DFT results

| Formula | Space group | Case | Theory | Remark | Surface energy γ [J m⁻²] |
|---|---|---|---|---|---|
| B₁₆La₁₅Pt₄₄(001) surface | I4/mmm | - | r2SCAN | - | 1.3 |
| BaInPbPdRh(102) surface | P4/nmm | - | r2SCAN | - | 0.8 |
| Eu3GaO | Pm-3m | (100) surface | r2SCAN | - | 0.6 |
| AgBa₆S₅(01-12) surface | P-3m1 | - | PBEsol | - | 0.5 |
| AsInO₆Si(10-12) surface | P-31c | - | r2SCAN | - | 1.3 |
| NdAlO3 | R-3c | (01-18) surface | r2SCAN | - | 1.7 |
| Re₅W₃Zr₄(11-26) surface | R-3m | - | PBEsol | - | 3.1 |
| AsMo₃(211) surface | Pm-3n | - | r2SCAN | - | 1.9 |
| FeSi-type AlPt(201) surface | - | - | r2SCAN | - | 1.9 |
| BaCu₂NiSr(010) surface | Cmcm | nonmagnetic calculation | r2SCAN | - | 0.2 |
| β-Li₃N(20-21) surface | - | - | r2SCAN | - | 0.8 |
| Au₄In₃Sb₃(11-23) surface | P3m1 | - | r2SCAN | - | 0.5 |
| Ga₅ReTi₂(100) surface | P4/mmm | - | r2SCAN | - | 1.2 |
| Mg₃PoSi(0001) surface | R-3m | - | r2SCAN+rVV10 | - | 0.1 |
| MgSb₂Sn(102) surface | I-42d | - | r2SCAN+rVV10 | - | 0.6 |
| Ag₂HO₄V(110) surface | P2₁ | - | r2SCAN+rVV10 | - | 0.6 |
| Au₂B₂LuNaPt₆(10-12) surface | P6/mmm | - | r2SCAN | - | 1.4 |
| Ni₂SiZn(103) surface | P4/mmm | nonmagnetic calculation | r2SCAN | - | 1.6 |
| Bi4Sc3InO16 | P2 | (110) surface | r2SCAN | may be polar | 1.1 |
| Al₅N₉Sn₇Ti₁₈(001) surface | P1 | - | r2SCAN | - | 0.8 |
| MoO3 | P63/m | (21-30) surface | r2SCAN+U+rVV10 | - | 0.4 |
| CsMg4P3 | P4/mmm | (001) surface | r2SCAN | may be polar | 0.7 |
| CaLiMgS₄Y(10-1) surface | P2/m | - | r2SCAN+rVV10 | - | 0.6 |
| Al₆NiO₁₂Ti(10-11) surface | R3c | - | r2SCAN | - | 1.7 |
| Mg₅Rh₃Zr₂(001) surface | P4/mmm | - | r2SCAN | - | 0.7 |
| PdSn₂(201) surface | Cmce | - | r2SCAN | - | 0.6 |
| CsGa4O(OH)3F8 | Pm | (11-1) surface | r2SCAN | - | 0.7 |
| Ni₇Sn₆Zr₆(031) surface | C222 | - | r2SCAN | - | 1.9 |
| GdIn₇SSe₁₉(001) surface | P2₁ | - | r2SCAN | - | 0.1 |
| Pt₃Re(10-14) surface | R-3m | - | r2SCAN+rVV10 | - | 2.3 |
| LiO₂V(10-10) surface | P6₃/mmc | - | r2SCAN | - | 2.0 |
| B₂Ni₃Y(10-10) surface | P6/mmm | nonmagnetic calculation | r2SCAN | - | 1.9 |